Simulation summary

Within RPBE, the asymmetric 41.0° grain boundary (1 -11 7)/(3 -3 1) (Σ57) in fcc Ir (remark: not checked against measurements) is found to have a grain boundary energy of 1.64 J m-2.

the (31-41) twin boundary in WC-type TaN was studied in GGA-PBEsol (remark: not checked against measurements), where its grain boundary energy equals 3.202 J m-2.

the asymmetric 92° grain boundary (1 1 1)/(-1 5 -4) in C49 ZrSi2 was studied in RPBE (remark: not checked against measurements; a lower structure may exist), where its grain boundary energy equals 1.15 J m-2.

the Σ5 (210)[001] symmetric tilt grain boundary in θ-CuAl2 was studied in r²SCAN (remark: not checked against measurements; may include another fault beside the boundary), where its grain boundary energy equals 0.379 J m-2 and its V_xs/A equals 0.02 Å.

Within r²SCAN, the Σ17 (530)[001] symmetric tilt grain boundary in bcc W (remark: this method missed its lab check) is found to have a grain boundary energy of 2.791 J m-2 and a V_xs/A of 0.29 Å.

the Σ3 (112) twin boundary in B20 CoSi was studied in r²SCAN (remark: not checked against measurements), where its grain boundary energy equals 1.193 J m-2 and its V_xs/A equals 0.19 Å.

Within RPBE, [1-210] symmetric tilt grain boundary with (10-11) boundary plane in hcp Ru (remark: the same calculation in r2SCAN missed its lab check) is found to have a grain boundary energy of 0.534 J m-2.

the Σ3 [1-10] asymmetric tilt CSL boundary joining the (55-7) and (-1-13) planes in diamond-cubic germanium was studied in HSE (remark: not checked against measurements; a lower structure may exist; may depend on the cell's size), where its grain boundary energy equals 0.492 J m-2.